compound; symmetry; system; method; result
monoclinic ordered Mg0.375Zn0.625S; Pm, no. 6; +2% biaxial strain in the (100) plane; PET-OMAD-S (machine-learned potential); "energy difference ΔE with respect to the unstrained lattice 5.538 meV atom⁻¹; mean in-plane stress σ_∥ (positive = tensile) 2.166 GPa"
WMoSe4; -; sheet, +2.25% uniaxial strain in its plane, at right angles to a shortest lattice vector, other dimensions held; PBE; "energy difference ΔE with respect to the unstrained lattice 5.170 meV atom⁻¹; 2D uniaxial stress σ (positive in tension) 2.384 N/m"